{"compound": "3C-SiC", "space_group": "F-43m", "system": "O on C's site, charge +1, 1 unpaired electron, no free-carrier scattering, 1e20 defects/cm³", "method": "r2SCAN + T-matrix and Boltzmann transport", "remark": "this method missed its lab check on dopants that give free carriers; the defect's scattering is probably a little low; leaves out scattering by the defect's spin or reorientation", "drop in κ_lat at T = 300 K [%]": 47, "thermal resistivity increment ΔW (300 K) [m K/kW]": 1.7}